DFT results

[MACE-MPA-0 (machine-learned potential)] tetragonal CuInSnTe4 (I-4): Voigt–Reuss–Hill shear modulus = 13.22 GPa, Young's modulus E in the Hill approximation = 33.81 GPa, elastic constant C11 = 34.70 GPa, elastic constant C12 = 21.04 GPa, elastic constant C13 = 20.16 GPa, elastic constant C33 = 37.49 GPa
[PET-MAD-S 1.6 (machine-learned potential)] In2AlN2As (Cm): Voigt–Reuss–Hill shear modulus = 49.57 GPa, Young's modulus E in the Hill approximation = 129.5 GPa, VRH Poisson's ratio = 0.307, Vickers hardness predicted by an empirical model = 7.485 GPa, v_L (polycrystal) = 5.477 km s⁻¹, polycrystalline transverse sound velocity = 2.892 km s⁻¹
[EAM (force field)] cubic TaNi (Pm-3m) (remark: doubtful: the cell is unstable against strain in DFT): Voigt–Reuss–Hill shear modulus = 34.93 GPa, Young's modulus E in the Hill approximation = 97.55 GPa, elastic constant C11 = 162.5 GPa, elastic constant C12 = 154.3 GPa, elastic constant C44 = 97.65 GPa, VRH Poisson's ratio = 0.397
[MEAM (force field)] MnNi3 (P63/mmc): Voigt–Reuss–Hill shear modulus = 73.92 GPa, Young's modulus E in the Hill approximation = 194.6 GPa, elastic constant C11 = 278.1 GPa, elastic constant C12 = 137.1 GPa, elastic constant C13 = 109.9 GPa, elastic constant C33 = 317.1 GPa